Simulation summary

[transition-state theory on r²SCAN+rVV10] borosilicate glass with an atomic ratio B:Si = 4:15 (modeled as Si30B8O72), one CO2 molecule (remark: not checked against measurements; the glass is a bond-switching model; uncertain by an order of magnitude or more; a real film may be far more permeable): common logarithm of the infinite-dilution permeability in mol m⁻¹ s⁻¹ Pa⁻¹ at T = 200 °C (median of 5 supercells) = -24.1, common logarithm of the infinite-dilution permeability in mol m⁻¹ s⁻¹ Pa⁻¹ at T = 400 °C (median of 5 supercells) = -21.7, common logarithm of the infinite-dilution permeability in mol m⁻¹ s⁻¹ Pa⁻¹ at T = 900 °C (median of 5 supercells) = -19.0
[transition-state theory on r²SCAN+rVV10] amorphous hydrogenated silicon-rich nitride (SiN:H) with 13 atomic percent hydrogen (simulation cell Si52N56H16), one He atom, at one cell's bottleneck, in a ring of 4 Si and 4 N atoms, centred 1.87 Å from the nearest atom of the undisturbed glass, closest contact He to N 2.01 Å (remark: not checked against measurements; the glass is a bond-switching model; uncertain by an order of magnitude or more; a real film may be far more permeable): base-10 logarithm of the gas permeability of that cell in mol/(m·s·Pa) at 25 °C in the dilute limit = -49.8, base-10 logarithm of the gas permeability of that cell in mol/(m·s·Pa) at 200 °C in the dilute limit = -36.5, base-10 logarithm of the gas permeability of that cell in mol/(m·s·Pa) at 400 °C in the dilute limit = -29.7
[transition-state theory on r²SCAN+rVV10] vitreous GeS2, one CO2 molecule, at one supercell's bottleneck, with a closest O–S contact of 2.88 Å and its centre 2.52 Å from the nearest atom of the empty host (remark: not checked against measurements; a learned potential made the glass; may hold only below about 10^5 Pa; the barrier is only a lower bound for its path; uncertain by an order of magnitude or more; a real film may be far more permeable): base-10 logarithm of the gas permeability of that cell in mol/(m·s·Pa) at 25 °C in the dilute limit = -22.3
[transition-state theory on r²SCAN+rVV10] amorphous GeSe2, one HCl molecule, at one cell's bottleneck, in a ring of 10 Ge and 10 Se atoms, centred 2.49 Å from the nearest atom of the undisturbed glass, closest contact H to Se 2.03 Å (remark: not checked against measurements; a learned potential made the glass; may hold only below about 10^4 Pa; uncertain by an order of magnitude or more; a real film may be far more permeable): base-10 logarithm of the gas permeability of that cell in mol/(m·s·Pa) at 25 °C in the dilute limit = -20.1
[transition-state theory on r²SCAN+rVV10] amorphous SiOₓ with x = 1.5 (modelled as Si44O66), one N2 molecule, at one cell's bottleneck, in a ring of 8 Si and 6 O atoms, centred 2.07 Å from the nearest atom of the undisturbed glass, closest contact N to O 2.44 Å (remark: not checked against measurements; the glass is a bond-switching model; the top is approximate, as no saddle converged; uncertain by an order of magnitude or more; a real film may be far more permeable): base-10 logarithm of the gas permeability of that cell in mol/(m·s·Pa) at 25 °C in the dilute limit = -39.2, base-10 logarithm of the gas permeability of that cell in mol/(m·s·Pa) at 200 °C in the dilute limit = -30.4, base-10 logarithm of the gas permeability of that cell in mol/(m·s·Pa) at 400 °C in the dilute limit = -25.9, base-10 logarithm of the gas permeability of that cell in mol/(m·s·Pa) at 900 °C in the dilute limit = -21.3
[transition-state theory on r²SCAN+rVV10] vitreous Ta3N5, one He atom, at one cell's bottleneck, in a ring of 5 Ta and 5 N atoms, centred 1.65 Å from the nearest atom of the undisturbed glass, closest contact He to Ta 2.02 Å (remark: not checked against measurements; a learned potential made the glass; bonds of the glass change; uncertain by an order of magnitude or more; a real film may be far more permeable): base-10 logarithm of the gas permeability of that cell in mol/(m·s·Pa) at 25 °C in the dilute limit = -44.4, base-10 logarithm of the gas permeability of that cell in mol/(m·s·Pa) at 200 °C in the dilute limit = -33.0, base-10 logarithm of the gas permeability of that cell in mol/(m·s·Pa) at 400 °C in the dilute limit = -27.3
[transition-state theory on r²SCAN on r²SCAN+rVV10 geometries] SiO2 glass with six Si atoms per OH group (represented by Si36O75H6), one Cl2 molecule (remark: not checked against measurements; the glass is a bond-switching model; uncertain by an order of magnitude or more; a real film may be far more permeable; in some cells a lower path may be missing, or counted from a lower form of the glass): common logarithm of the infinite-dilution permeability in mol m⁻¹ s⁻¹ Pa⁻¹ at T = 200 °C (median of 5 supercells) = -34.0, common logarithm of the infinite-dilution permeability in mol m⁻¹ s⁻¹ Pa⁻¹ at T = 400 °C (median of 5 supercells) = -28.4
[transition-state theory on rev-vdW-DF2 on r²SCAN+rVV10 geometries] vitreous ZrSiO4, one Kr atom (remark: not checked against measurements; a learned potential made the glass; uncertain by an order of magnitude or more; a real film may be far more permeable; in some cells what the saddle joins is unconfirmed): common logarithm of the infinite-dilution permeability in mol m⁻¹ s⁻¹ Pa⁻¹ at T = 25 °C (median of 5 supercells) = -70.1, common logarithm of the infinite-dilution permeability in mol m⁻¹ s⁻¹ Pa⁻¹ at T = 200 °C (median of 5 supercells) = -49.5, common logarithm of the infinite-dilution permeability in mol m⁻¹ s⁻¹ Pa⁻¹ at T = 400 °C (median of 5 supercells) = -39.1, common logarithm of the infinite-dilution permeability in mol m⁻¹ s⁻¹ Pa⁻¹ at T = 900 °C (median of 5 supercells) = -28.6